Simulation summary

[HISS] Si3≡Si• dangling bond near the Al2O3/Si(001) interface, 0.5 Å into the Si from interface 2, the lower (001) face of Si against Al2O3, total charge -1, reaction: Si-H + H in a bond of the channel → bare Si + H2 (remark: one path at one site in one model; the bonds that change differ from those named; the same calculation in HSE06 missed its lab check): energy of the initial state relative to the neutral dangling bond alone, H2 in the gas and an electron at the conduction edge of Si = -0.33 eV, energy of the transition state relative to the neutral dangling bond alone, H2 in the gas and an electron at the conduction edge of Si = 0.95 eV, energy of the final state relative to the neutral dangling bond alone, H2 in the gas and an electron at the conduction edge of Si = -0.16 eV